Computed values

r2SCAN run on U2Ir2Sn (P4/mbm, No. 127) finished: theoretical energy band gap = 0.00 eV
r2SCAN run on Sr5Ga5Sn (P-6m2) finished: shortest Ga–Ga distance = 2.65 Å, first-neighbor distance r(Sr–Ga) = 3.28 Å, first-neighbor distance r(Sr–Sn) = 3.33 Å
r2SCAN run on SrNiRuGa2 (I-4m2, No. 119) finished: electric field gradient (EFG) Vzz at strontium nuclei = -7.58 ×10²¹ V/m², ηQ(Sr) = 0.00, Sr NQCC (absolute value) = 55.9 MHz, frequency of the uppermost Sr NQR line = 9.32 MHz, electric field gradient (EFG) Vzz at nickel nuclei = 0.94 ×10²¹ V/m², ηQ(Ni) = 0.00
r2SCAN+rVV10 run on Fr2TeBr4Cl2 (I4/mmm, No. 139) finished: electric field gradient (EFG) Vzz at francium nuclei = -1.85 ×10²¹ V/m², ηQ(Fr) = 0.00, electric field gradient (EFG) Vzz at tellurium nuclei = 9.69 ×10²¹ V/m², ηQ(Te) = 0.00, electric field gradient (EFG) Vzz at bromine nuclei = 36.8 ×10²¹ V/m², ηQ(Br) = 0.03